Calculated properties

With hybrid DFT (HSE06), we obtain for a Cd atom occupying a Nb lattice site (Cd$_{\mathrm{Nb}}$) in ferroelectric lithium niobate (remark: this charge state isn't settled) a distance from the Cd atom to its nearest neighbour, O (charge -4) of 2.15 Å and a displacement of the Cd atom from the lattice site (charge -4) of 0.01 Å.